calcium superoxide (P2/m) / r2SCAN+rVV10 / heat of formation: -1.28 eV/atom
BaPd4Pt (Cmmm) / r²SCAN / real part of the relative permittivity at 633 nm: -6.1 / imaginary relative permittivity (2nk) at 633 nm: 19
AlNi<sub>4</sub>Sc<sub>5</sub> (P4/mmm) / r²SCAN (remark: metallic, and in good metals electrons carry most of the heat) / B/G ratio: 2.25 / compressional wave velocity: 5.87 km/s / transverse acoustic velocity: 3.10 km/s / average sound velocity: 3.47 km/s / Debye temperature: 407 K / κ<sub>ph</sub>,min: 1.0 W m⁻¹ K⁻¹
Mg7(HAsO4)4(AsO4)2 (P-1) / HSE / computed smallest valence-to-conduction band separation at the same k-point: 5.78 eV / computed band-gap energy (incl. SOC): 5.63 eV
AuPt<sub>8</sub>Sr<sub>3</sub> (R3m) / r²SCAN / hyperbolic bandwidth: 0.00 eV / average interband dielectric loss factor ε″ over the 800–2500 nm band: 34
RuMo<sub>3</sub>V<sub>4</sub> (Pmmm) / r²SCAN / occupation n_3d per V atom: 3.8 / mean energy of the filled vanadium 3d states measured from the Fermi level: -1.99 eV / occupation n_4d per Mo atom: 5.4 / mean energy of the filled molybdenum 4d states measured from the Fermi level: -2.37 eV / occupation n_4d per Ru atom: 7.3 / mean energy of the filled ruthenium 4d states measured from the Fermi level: -3.20 eV
RhBaRbF<sub>6</sub> (F-43m) / r²SCAN / volume: 15.6 Å^3/atom
Ba3OS2 (C2/c) / r2SCAN+rVV10 / effective electron mass at 14° to the a* axis: 0.80 m₀ / m<sub>e</sub>* at 14° from c: 2.5 m₀ / b-axis electron effective mass: 3.0 m₀
AlCrSi (Fdd2) / r²SCAN / interband contribution to ε<sub>2</sub> at 3 eV: 13 / interband contribution to ε<sub>2</sub> at 5 eV: 24
Rb4Pa3NpS12 (Im-3m) / r2SCAN+rVV10 / magnetic polarization J: 0.020 T
La5Ir2Pt (Cmcm) / r²SCAN / average Bader volume per La atom: 31.6 Å^3 / average Bader volume per Ir atom: 38.3 Å^3 / average Bader volume per Pt atom: 40.7 Å^3
Zr<sub>7</sub>O<sub>11</sub>N<sub>2</sub> (P1) / r2SCAN shifted to the HSE06 gap / principal refractive index at 589 nm (48° from b): 2.32 / index of refraction at 589 nm for light polarized 25° from the c-axis: 2.32 / refractive index at 589 nm in a direction 31° from the a axis: 2.34
Au2InGeTe4 (I-4) / r2SCAN+rVV10 / main component V<sub>zz</sub> of the EFG tensor at In: 0.10 ×10²¹ V/m² / indium electric field gradient (EFG) asymmetry parameter: 0.00 / magnitude of the In quadrupole coupling constant: 1.95 MHz / highest In NQR frequency: 0.326 MHz / main component V<sub>zz</sub> of the EFG tensor at Ge: -0.41 ×10²¹ V/m² / germanium electric field gradient (EFG) asymmetry parameter: 0.00
Y<sub>8</sub>CN<sub>3</sub>S<sub>4</sub> (R-3m) / r²SCAN / ⟨q<sub>Bader</sub>⟩(Y): 1.83 e / ⟨q<sub>Bader</sub>⟩(C): -2.36 e / ⟨q<sub>Bader</sub>⟩(N): -2.04 e / ⟨q<sub>Bader</sub>⟩(S): -1.53 e
ZnPd<sub>3</sub>B (Cmmm) / r²SCAN / interband contribution to ε<sub>2</sub> at 3 eV: 11 / interband contribution to ε<sub>2</sub> at 5 eV: 6.7
Ta<sub>2</sub>Li<sub>2</sub>O<sub>3</sub>F<sub>6</sub> (P3<sub>1</sub>21) / r2SCAN shifted to the HSE06 gap / direct absorption onset at α = 1 μm⁻¹: 5.51 eV / computed absorption edge offset above E<sub>g</sub>: 0.01 eV / direct absorption onset at α = 10 μm⁻¹: 5.57 eV / α at 589 nm (direct transitions only): 0.00 per μm / ideal solar cell efficiency for a 0.5 μm thick absorber with direct absorption only: 0.0 %